{"formula": "Y3BiO6", "sg": "R-3", "case": "interstitial Mg", "xc": "r²SCAN, against HSE06's band edges", "donor ionization energy ΔED from the conduction band edge [eV]": 2.24, "energy of the defect's acceptor level (E_VBM = 0) [eV]": 2.49, "depth ΔE of the deepest defect level from the closer of Ec and Ev [eV]": 1.60}
{"formula": "tetragonal Be2 Ge1 N4 Si1", "sg": "I-4", "case": "Zn_Si", "xc": "r²SCAN, against HSE06's band edges", "donor ionization energy ΔED from the conduction band edge [eV]": 4.67, "depth ΔE of the deepest defect level from the closer of Ec and Ev [eV]": 2.11}
{"formula": "Al4SiC4", "sg": "P63mc", "case": "interstitial H", "xc": "r²SCAN, against HSE06's band edges", "donor ionization energy ΔED from the conduction band edge [eV]": 0.71, "depth ΔE of the deepest defect level from the closer of Ec and Ev [eV]": 0.71, "energy of the defect's acceptor level (E_VBM = 0) [eV]": 1.22, "E_f(H_i⁺, EF = E_VBM) [eV]": 0.28}
{"formula": "rhombohedral O11 Ta2 W2", "sg": "R-3m", "case": "K_i", "xc": "a hydrogen-like model (on r²SCAN+rVV10's band mass)", "remark": "a hydrogen-like estimate", "donor ionization energy ΔED from the conduction band edge [eV]": 0.02, "depth ΔE of the deepest defect level from the closer of Ec and Ev [eV]": 0.02}
{"formula": "BiIn3S4", "sg": "Cc", "case": "interstitial O", "xc": "r²SCAN+rVV10, against HSE06's band edges", "donor ionization energy ΔED from the conduction band edge [eV]": 0.49, "depth ΔE of the deepest defect level from the closer of Ec and Ev [eV]": 0.49}
{"formula": "hexagonal Ga2S3", "case": "Si_S", "xc": "r²SCAN, against HSE06's band edges", "donor ionization energy ΔED from the conduction band edge [eV]": 1.88, "energy of the defect's acceptor level (E_VBM = 0) [eV]": 2.34, "depth ΔE of the deepest defect level from the closer of Ec and Ev [eV]": 1.05}
{"formula": "cubic Co1 S1 Sb1", "sg": "P2_13", "case": "O_i", "xc": "r²SCAN, against HSE06's band edges", "donor ionization energy ΔED from the conduction band edge [eV]": 0.73, "depth ΔE of the deepest defect level from the closer of Ec and Ev [eV]": 0.68}
{"formula": "tetragonal Bi2 O2 Te1", "sg": "I4/mmm", "case": "Ag_i", "xc": "a hydrogen-like model (on r²SCAN's band mass)", "remark": "a hydrogen-like estimate", "donor ionization energy ΔED from the conduction band edge [eV]": 0.00, "depth ΔE of the deepest defect level from the closer of Ec and Ev [eV]": 0.00}
{"formula": "cubic ordered Mg0.75Hg0.25Te", "sg": "P-43m", "case": "Cd_i", "xc": "r²SCAN+rVV10, against HSE06's band edges", "donor ionization energy ΔED from the conduction band edge [eV]": 0.25, "depth ΔE of the deepest defect level from the closer of Ec and Ev [eV]": 0.25}
{"formula": "Ruddlesden–Popper Sr4Ti3O10", "case": "Rh_Ti", "xc": "r²SCAN, against HSE06's band edges", "donor ionization energy ΔED from the conduction band edge [eV]": 2.06, "energy of the defect's acceptor level (E_VBM = 0) [eV]": 1.56, "depth ΔE of the deepest defect level from the closer of Ec and Ev [eV]": 1.56}
{"formula": "monoclinic Cu2 Hg1 Se2 Si1 Te2", "sg": "C2", "case": "Na_i", "xc": "a hydrogen-like model (on r²SCAN+rVV10's band mass)", "remark": "a hydrogen-like estimate", "donor ionization energy ΔED from the conduction band edge [eV]": 0.01, "depth ΔE of the deepest defect level from the closer of Ec and Ev [eV]": 0.01}
{"formula": "zinc blende AlP", "case": "Si_i", "xc": "r²SCAN, against HSE06's band edges", "donor ionization energy ΔED from the conduction band edge [eV]": 0.63, "depth ΔE of the deepest defect level from the closer of Ec and Ev [eV]": 0.81}
{"formula": "rhombohedral Bi3 Sb1 Te6", "sg": "R-3m", "case": "Cu_i", "xc": "a hydrogen-like model (on r²SCAN+rVV10's band mass)", "remark": "a hydrogen-like estimate", "donor ionization energy ΔED from the conduction band edge [eV]": 0.00, "depth ΔE of the deepest defect level from the closer of Ec and Ev [eV]": 0.00}
{"formula": "β-Y2Si2O7", "case": "S_i", "xc": "r²SCAN, against HSE06's band edges", "donor ionization energy ΔED from the conduction band edge [eV]": 4.15, "energy of the defect's acceptor level (E_VBM = 0) [eV]": 3.84, "depth ΔE of the deepest defect level from the closer of Ec and Ev [eV]": 2.76}
{"formula": "cubic ordered In0.25Al0.75P", "sg": "P-43m", "case": "Si_P", "xc": "r²SCAN, against HSE06's band edges", "donor ionization energy ΔED from the conduction band edge [eV]": 2.22, "depth ΔE of the deepest defect level from the closer of Ec and Ev [eV]": 0.77, "dopant acceptor level above the VBM [eV]": 0.77}
{"formula": "GaAlAsP", "sg": "R3m", "case": "interstitial Cl", "xc": "r²SCAN, against HSE06's band edges", "donor ionization energy ΔED from the conduction band edge [eV]": 1.08, "energy of the defect's acceptor level (E_VBM = 0) [eV]": 1.01, "depth ΔE of the deepest defect level from the closer of Ec and Ev [eV]": 1.01}